Calculated properties

Ni3SnPbS2 (R-3m), (0001) biaxial strain, ε = +2% by DFT (PBE) -> density of states within about 0.2 eV of the Fermi energy 0.508 states/eV per atom, strain-induced change in total energy 3.879 meV/atom, half-trace of the in-plane stress tensor (compression negative) 1.768 GPa
PdMoTe4 (P-3m1), at 0.5 gigapascals by rev-vdW-DF2 -> density of states within about 0.2 eV of the Fermi energy 0.645 states/eV per atom
Pt3Se4Te2 (C2/m), at 1.5 GPa by r2SCAN meta-GGA (remark: doubtful) -> density of states within about 0.2 eV of the Fermi energy 0.268 states/eV per atom
WAl4 (I4/m) by WC -> density of states within about 0.2 eV of the Fermi energy 0.519 states/eV per atom
NbSSe, nanosheet by revPBE -> density of states within about 0.2 eV of the Fermi energy 0.878 states/eV per atom
TiGeSi (F222), under uniaxial strain of -3% in the [001] direction by r2SCAN meta-GGA -> density of states within about 0.2 eV of the Fermi energy 0.306 states/eV per atom
TiTe2, sheet, +3.6% biaxial strain in its plane by DFT (PBE) -> density of states within about 0.2 eV of the Fermi energy 0.411 states/eV per atom, strain-induced change in total energy 16.68 meV/atom, mean in-plane stress (σxx + σyy)/2 (negative in compression) 1.774 N/m
WMoO6 (P4/mmm), at 6 GPa by DFT-LDA -> density of states within about 0.2 eV of the Fermi energy 0.073 states/eV per atom